First-principles data

hexagonal ordered GaTe₀.₅Se₀.₅ (space group P6̄m2, #187), neutral selenium vacancy (V(Se)), supercell size: 32 atoms, reference: pure elements by PBE+D3(BJ) -> E_form 3.12 eV
tetragonal AgNaTe (space group P4/nmm, #129), neutral interstitial tellurium (Teᵢ), supercell size: 24 atoms, reference: pure elements by SevenNet-l3i5 (machine-learned potential) -> E_form 1.38 eV
laitakarite (Bi₄Se₃) (space group R3̄m, #166), neutral bismuth vacancy (V(Bi)) (next to 6 Se), supercell size: 28 atoms, chemical potential limit: Se-rich by r2SCAN+D3(BJ) (remark: doubtful: it includes the strain energy of another functional's geometry) -> E_form 0.91 eV
trigonal Al₂Hf₄CN (space group P3̄m1, #164), neutral interstitial boron atom (Bᵢ), supercell size: 32 atoms, reference: pure elements by GGA-PBE -> E_form 0.49 eV